1. stannite InZn2CuS4: DFT-r2SCAN electrons' distance to the next band at their edge 1.57 eV, holes' least distance to the next band, among the states near their edge 0.00 eV, hole mass in the lightest direction 0.99 mₑ, hole mass in the heaviest direction 1.26 mₑ, distance from the holes' edge to the other spin's 0.00 eV, holes' distance to the next band at their edge 0.00 eV
2. CrY6Ge2S14 (P1): r2SCAN+rVV10 electrons' distance to the next band at their edge 0.34 eV, holes' least distance to the next band, among the states near their edge 1.17 eV, hole mass in the lightest direction 5.49 mₑ, hole mass in the heaviest direction 25.41 mₑ, distance from the holes' edge to the other spin's 1.86 eV, holes' distance to the next band at their edge 1.42 eV
3. CaB2C6 (Fmm2): DFT-r2SCAN electrons' distance to the next band at their edge 2.71 eV, holes' least distance to the next band, among the states near their edge 2.41 eV, hole mass in the lightest direction 0.17 mₑ, hole mass in the heaviest direction 31.96 mₑ, distance from the holes' edge to the other spin's 0.00 eV, holes' distance to the next band at their edge 2.91 eV
4. tribarium silicate (I4/mcm): DFT-r2SCAN electrons' distance to the next band at their edge 0.75 eV, holes' least distance to the next band, among the states near their edge 0.00 eV, hole mass in the lightest direction 0.92 mₑ, distance from the holes' edge to the other spin's 0.00 eV, holes' distance to the next band at their edge 0.00 eV
5. Sm4O4Se3 (Amm2): r2SCAN+rVV10 electrons' distance to the next band at their edge 1.73 eV, holes' least distance to the next band, among the states near their edge 0.06 eV, hole mass in the lightest direction 0.23 mₑ, hole mass in the heaviest direction 4.53 mₑ, distance from the holes' edge to the other spin's 0.00 eV, holes' distance to the next band at their edge 0.16 eV
6. TlScS2 (P63/mmc): DFT-r2SCAN electrons' distance to the next band at their edge 0.19 eV, holes' least distance to the next band, among the states near their edge 0.83 eV, hole mass in the lightest direction 0.18 mₑ, hole mass in the heaviest direction 0.81 mₑ, distance from the holes' edge to the other spin's 0.00 eV, holes' distance to the next band at their edge 0.93 eV
7. Pr3NSe3 (Pnma): r2SCAN+rVV10 electrons' distance to the next band at their edge 0.49 eV, holes' least distance to the next band, among the states near their edge 0.05 eV, hole mass in the lightest direction 0.55 mₑ, hole mass in the heaviest direction 1.56 mₑ, distance from the holes' edge to the other spin's 0.00 eV, holes' distance to the next band at their edge 0.13 eV